Computed values

## AgCd2AlSe4 in I-42m
PBEsol, with HSE06's band energies results
percentage of hole resistivity due to acoustic phonon scattering (rounded to the nearest 5%): 5 %
momentum relaxation time τ_m for holes: 16 fs
mobility of holes in the c direction for tetragonal, trigonal or hexagonal symmetry: 38 cm²/(V s)
hole mobility along the highest-mobility axis (full matrix elements): 38 cm²/(V s)
p-type Seebeck coefficient magnitude predicted by that model for 10¹⁸ carriers/cm³: 500 μV/K
hole DOS effective mass from the HSE06 band structure: 1.55 m0

## AlCdSbTe in R3m
PBEsol, with HSE06's band energies results
percentage of hole resistivity due to acoustic phonon scattering (rounded to the nearest 5%): 5 %
momentum relaxation time τ_m for holes: 69 fs
mobility of holes in the c direction for tetragonal, trigonal or hexagonal symmetry: 140 cm²/(V s)
hole mobility along the highest-mobility axis (full matrix elements): 430 cm²/(V s)
p-type Seebeck coefficient magnitude predicted by that model for 10¹⁸ carriers/cm³: 330 μV/K
hole DOS effective mass from the HSE06 band structure: 0.35 m0

## RbTlHfSe3 in P21/m
PBEsol, with HSE06's band energies results
percentage of hole resistivity due to acoustic phonon scattering (rounded to the nearest 5%): 0.00 %
momentum relaxation time τ_m for holes: 10 fs
hole mobility along the highest-mobility axis (full matrix elements): 56 cm²/(V s)
p-type Seebeck coefficient magnitude predicted by that model for 10¹⁸ carriers/cm³: 430 μV/K
hole DOS effective mass from the HSE06 band structure: 0.68 m0
product of the hole mobility and the 3/2 power of the relative DOS effective mass: 18 cm²/(V s)

## AgHoBaSe3 in Cmcm
PBEsol, with HSE06's band energies results
percentage of hole resistivity due to acoustic phonon scattering (rounded to the nearest 5%): 0.00 %
momentum relaxation time τ_m for holes: 12 fs
hole mobility along the highest-mobility axis (full matrix elements): 57 cm²/(V s)
p-type Seebeck coefficient magnitude predicted by that model for 10¹⁸ carriers/cm³: 430 μV/K
hole DOS effective mass from the HSE06 band structure: 0.63 m0
product of the hole mobility and the 3/2 power of the relative DOS effective mass: 17 cm²/(V s)

## Tl2PbZrSe4 in C2/c
PBEsol, with HSE06's band energies results
percentage of hole resistivity due to acoustic phonon scattering (rounded to the nearest 5%): 0.00 %
momentum relaxation time τ_m for holes: 25 fs
hole mobility along the highest-mobility axis (full matrix elements): 190 cm²/(V s)
p-type Seebeck coefficient magnitude predicted by that model for 10¹⁸ carriers/cm³: 340 μV/K
hole DOS effective mass from the HSE06 band structure: 0.32 m0
product of the hole mobility and the 3/2 power of the relative DOS effective mass: 26 cm²/(V s)

## Al2CS in I-42d
PBEsol, with HSE06's band energies results
percentage of hole resistivity due to acoustic phonon scattering (rounded to the nearest 5%): 20 %
momentum relaxation time τ_m for holes: 26 fs
mobility of holes in the c direction for tetragonal, trigonal or hexagonal symmetry: 47 cm²/(V s)
hole mobility along the highest-mobility axis (full matrix elements): 60 cm²/(V s)
p-type Seebeck coefficient magnitude predicted by that model for 10¹⁸ carriers/cm³: 550 μV/K
hole DOS effective mass from the HSE06 band structure: 1.99 m0

## Cd3BeTe4 in P-43m
PBEsol, with HSE06's band energies results
percentage of hole resistivity due to acoustic phonon scattering (rounded to the nearest 5%): 10 %
momentum relaxation time τ_m for holes: 29 fs
hole mobility along the highest-mobility axis (full matrix elements): 71 cm²/(V s)
p-type Seebeck coefficient magnitude predicted by that model for 10¹⁸ carriers/cm³: 480 μV/K
hole DOS effective mass from the HSE06 band structure: 1.11 m0
μ_W for holes: 84 cm²/(V s)

## SnPbS3 in Pnma
PBEsol, with HSE06's band energies results
percentage of hole resistivity due to acoustic phonon scattering (rounded to the nearest 5%): 5 %
momentum relaxation time τ_m for holes: 16 fs
hole mobility along the highest-mobility axis (full matrix elements): 64 cm²/(V s)
p-type Seebeck coefficient magnitude predicted by that model for 10¹⁸ carriers/cm³: 480 μV/K
hole DOS effective mass from the HSE06 band structure: 1.30 m0
product of the hole mobility and the 3/2 power of the relative DOS effective mass: 65 cm²/(V s)

## Cd2SnSiP4 in I-4
PBEsol, with HSE06's band energies results
percentage of hole resistivity due to acoustic phonon scattering (rounded to the nearest 5%): 10 %
momentum relaxation time τ_m for holes: 45 fs
mobility of holes in the c direction for tetragonal, trigonal or hexagonal symmetry: 150 cm²/(V s)
hole mobility along the highest-mobility axis (full matrix elements): 150 cm²/(V s)
p-type Seebeck coefficient magnitude predicted by that model for 10¹⁸ carriers/cm³: 470 μV/K
hole DOS effective mass from the HSE06 band structure: 0.85 m0

## AlTe in P63/mmc
PBEsol, with HSE06's band energies results
percentage of hole resistivity due to acoustic phonon scattering (rounded to the nearest 5%): 15 %
momentum relaxation time τ_m for holes: 41 fs
mobility of holes in the c direction for tetragonal, trigonal or hexagonal symmetry: 370 cm²/(V s)
hole mobility along the highest-mobility axis (full matrix elements): 370 cm²/(V s)
p-type Seebeck coefficient magnitude predicted by that model for 10¹⁸ carriers/cm³: 370 μV/K
hole DOS effective mass from the HSE06 band structure: 0.53 m0

## ErCsS2 in R-3m
PBEsol, with HSE06's band energies results
percentage of hole resistivity due to acoustic phonon scattering (rounded to the nearest 5%): 0.00 %
momentum relaxation time τ_m for holes: 8 fs
mobility of holes in the c direction for tetragonal, trigonal or hexagonal symmetry: 4 cm²/(V s)
hole mobility along the highest-mobility axis (full matrix elements): 21 cm²/(V s)
p-type Seebeck coefficient magnitude predicted by that model for 10¹⁸ carriers/cm³: 520 μV/K
hole DOS effective mass from the HSE06 band structure: 1.79 m0

## BeTe in F-43m
PBEsol, with HSE06's band energies results
percentage of hole resistivity due to acoustic phonon scattering (rounded to the nearest 5%): 30 %
momentum relaxation time τ_m for holes: 120 fs
hole mobility along the highest-mobility axis (full matrix elements): 520 cm²/(V s)
p-type Seebeck coefficient magnitude predicted by that model for 10¹⁸ carriers/cm³: 380 μV/K
hole DOS effective mass from the HSE06 band structure: 0.64 m0
product of the hole mobility and the 3/2 power of the relative DOS effective mass: 260 cm²/(V s)

## rock-salt CaPo
PBEsol, with HSE06's band energies results
percentage of hole resistivity due to acoustic phonon scattering (rounded to the nearest 5%): 5 %
momentum relaxation time τ_m for holes: 28 fs
p-type Seebeck coefficient magnitude predicted by that model for 10¹⁸ carriers/cm³: 370 μV/K
hole DOS effective mass from the HSE06 band structure: 0.49 m0
product of the hole mobility and the 3/2 power of the relative DOS effective mass: 47 cm²/(V s)

## chalcopyrite AlCuS2 in I-42d
PBEsol, with HSE06's band energies results
percentage of hole resistivity due to acoustic phonon scattering (rounded to the nearest 5%): 5 %
momentum relaxation time τ_m for holes: 44 fs
mobility of holes in the c direction for tetragonal, trigonal or hexagonal symmetry: 85 cm²/(V s)
hole mobility along the highest-mobility axis (full matrix elements): 85 cm²/(V s)
p-type Seebeck coefficient magnitude predicted by that model for 10¹⁸ carriers/cm³: 470 μV/K
hole DOS effective mass from the HSE06 band structure: 1.14 m0

## BeO in P42/mnm
PBEsol, with HSE06's band energies results
percentage of hole resistivity due to acoustic phonon scattering (rounded to the nearest 5%): 10 %
momentum relaxation time τ_m for holes: 78 fs
mobility of holes in the c direction for tetragonal, trigonal or hexagonal symmetry: 50 cm²/(V s)
hole mobility along the highest-mobility axis (full matrix elements): 100 cm²/(V s)
p-type Seebeck coefficient magnitude predicted by that model for 10¹⁸ carriers/cm³: 580 μV/K
hole DOS effective mass from the HSE06 band structure: 3.40 m0

## Sc2CaSe4 in Fd-3m
PBEsol, with HSE06's band energies results
percentage of hole resistivity due to acoustic phonon scattering (rounded to the nearest 5%): 5 %
momentum relaxation time τ_m for holes: 8 fs
hole mobility along the highest-mobility axis (full matrix elements): 8 cm²/(V s)
p-type Seebeck coefficient magnitude predicted by that model for 10¹⁸ carriers/cm³: 580 μV/K
hole DOS effective mass from the HSE06 band structure: 2.73 m0
μ_W for holes: 38 cm²/(V s)